ZrTiC [Imma], (101) surface by r2SCAN -> workfunction 4.55 eV